## Nb5Si3(114) surface (space group I4/mcm, no. 140)
r²SCAN results
specific surface energy: 2.6 J/m2

## alpha-Mg3Sb2(0001) surface
r²SCAN results
specific surface energy: 0.4 J/m2

## Be6SnTe8(111) surface (space group P-42m, no. 111)
r2SCAN+rVV10 results
remark: may be polar
specific surface energy: 0.6 J/m2

## Be2B2O5 (space group Imm2), (110) surface
r²SCAN results
specific surface energy: 1.0 J/m2

## CaMnB4 (space group Pbam), (010) surface
r²SCAN results
specific surface energy: 2.5 J/m2

## ZnBeTeSe (space group R3m), (01-15) surface
r2SCAN+rVV10 results
remark: may be polar
specific surface energy: 0.8 J/m2

## Lu5Zr2TiN8(11-1) surface (space group C2/m, no. 12)
r²SCAN results
specific surface energy: 1.4 J/m2

## CuZnS2(0001) surface (space group R3m, no. 160)
r²SCAN results
specific surface energy: 0.5 J/m2

## (C2H6)(CH4)(HCl)2(PBrF2) (space group P1, no. 1), (10-1)-oriented surface
r2SCAN+rVV10 results
specific surface energy: 0.1 J/m2

## Nb4CAs3(20-27) surface (space group P6_3/mmc, no. 194)
r²SCAN results
specific surface energy: 2.1 J/m2

## Ta8MoGa2Sn (space group Cccm), (110) surface
r²SCAN results
specific surface energy: 2.3 J/m2

## LaThRu2As2O2(001) surface (space group P4mm, no. 99)
r²SCAN results
specific surface energy: 1.3 J/m2

## DyNiB4(112) surface (space group I4/mmm, no. 139), ISPIN = 1
r²SCAN results
specific surface energy: 2.4 J/m2

## MgBe4Se4S(11-20) surface (space group R3m, no. 160)
r2SCAN+rVV10 results
specific surface energy: 0.7 J/m2

## Ti(10-17) surface (space group R-3m, no. 166)
r2SCAN+D4 results
specific surface energy: 2.0 J/m2
experiment: Ti (phase not stated): mean surface energy = 1.7 J/m² (high temperature, printed temperature unit doubtful)

## InAlAs2(01-18) surface (space group R3m, no. 160)
r2SCAN+rVV10 results
specific surface energy: 0.8 J/m2

## Sc8MgRu12Sn3(100) surface (space group I4/mmm, no. 139)
r²SCAN results
specific surface energy: 2.1 J/m2

## GeTe2(11-22) surface (space group P-3m1, no. 164)
GGA-PBEsol results
specific surface energy: 0.3 J/m2

## KCaCdAlS4(10-1) surface (space group Pc, no. 7)
r²SCAN results
specific surface energy: 0.4 J/m2

## KSr2Ir(0001) surface (space group R-3m, no. 166), terminated at a different atomic plane
r2SCAN+rVV10 results
specific surface energy: 0.2 J/m2

## PaCoGe(100) surface (space group F-43m, no. 216), ISPIN = 1
r²SCAN results
specific surface energy: 1.5 J/m2

## Mg6GaSi2(01-11) surface (space group P-3m1, no. 164)
r²SCAN results
specific surface energy: 0.7 J/m2

## WO3 (space group P63/m), (11-21) surface
r2SCAN+U results
specific surface energy: 0.3 J/m2

## SrMgBiH(113) surface (space group P4/nmm, no. 129)
r²SCAN results
remark: may be polar
specific surface energy: 0.7 J/m2

## CsXeF5 (space group Pnma), (111) surface
r2SCAN+rVV10 results
specific surface energy: 0.3 J/m2

## V4CAs3(10-13) surface (space group P6_3/mmc, no. 194)
GGA-PBEsol results
specific surface energy: 1.9 J/m2

## Zn2P2Se6 (space group R-3), (01-15) surface
r2SCAN+rVV10 results
specific surface energy: 0.3 J/m2

## BiZnO3(10-14) surface (space group R3, no. 146)
r²SCAN results
specific surface energy: 0.6 J/m2

## TlPO3(101) surface (space group P-42_1c, no. 114)
r²SCAN results
specific surface energy: 0.1 J/m2

## LuPb3 (space group Pm-3m), (331) surface
r²SCAN results
specific surface energy: 0.4 J/m2

## Nb6IrSi(110) surface (space group F4_132, no. 210)
r²SCAN results
specific surface energy: 2.6 J/m2

## LiHf4S7(0001) surface (space group R3m, no. 160)
r2SCAN+rVV10 results
specific surface energy: 0.2 J/m2